Simulation summary

monoclinic BiIrP(0 0 1) surface [P2_1/c, #14], 11.7 Å slab by mBEEF → work function 4.76 eV
rhombohedral RhTi2C(11-20) surface [R-3m, #166], 7.4 Å slab by PBEsol → work function 3.62 eV
AgPt, (110) slab, parent-cubic {100} orientation, thickness of about 8 Å, with replacement of the outermost silver by copper by HSE06 → work function 5.05 eV
RhIr2, (001) slab, t ≈ 11 Å, outermost Rh atoms replaced with Co by PBEsol → work function 5.29 eV
orthorhombic CuIrLaCa(1 1 0) surface [Amm2, #38], 8.6 Å slab by r²SCAN+SOC → work function 3.08 eV
In8ZnAg3, (111) slab, ~11 Å thick by HSE06 → work function 4.01 eV
orthorhombic Ga2RuCa(1 0 0) surface [Pnma, #62], 3.7 Å slab by r²SCAN+SOC → work function 3.88 eV
Sn6S2SeTe3 [C2/m], (010) surface, 6.4 Å film by r2SCAN → work function 4.27 eV
hexagonal Sn2GaY6(10-10) surface [P-62m, #189], 14.2 Å slab by optB88-vdW → work function 2.41 eV
tetragonal Rh3MnHf4(1 1 0) surface [P4/mmm, #123], 9.1 Å slab by HISS → work function 4.26 eV
Pt2CuGa [I4/mmm], (100) surface, 7.9 Å film by LDA → work function 5.17 eV
Ti5Co4Al [P4/mmm], (110) surface, 6.1 Å film by PBEsol → work function 4.20 eV
WV3Se8, sheet by r2SCAN (remark: doubtful) → work function 5.63 eV
Cu4Ni2Y, (101) slab, ~8 Å thick, indexed on the ordered crystal's axes, outermost Cu replaced by Ag by HSE06 (remark: doubtful) → work function 4.39 eV
TiV4Pt5 [P4/mmm], (110) surface, 3.8 Å film by HSE06 → work function 4.62 eV
In5Te2SeS2 [R-3m], (11-20) surface, 8.3 Å film by PBEsol → work function 4.26 eV